Calculated properties

[DFT-HSE06] alpha-quartz SiO2, diffusion of interstitial Pd, path: the lowest for long-range travel along one line, charge +1 (remark: a rival form or path lies close; not checked against measurements): migration volume (positive if pressure raises the barrier) = 4.5 Å³
[DD-PBE0] interstitial O2 molecule in InGaZnO4 (amorphous, low density, 5.24 g/cm³), at a site beside a void where it rests at charge 0 as a triplet O2 molecule, with O bonded to no metal, and O bonded to no metal, Fermi level at the conduction band minimum, against O2 gas (remark: a learned potential made the glass; not checked against measurements, and a related check on crystals missed; without dispersion; one site in one model): formation energy (charge 0) = 0.16 eV, formation energy (charge -1) = -0.73 eV, formation energy (charge -2) = -1.53 eV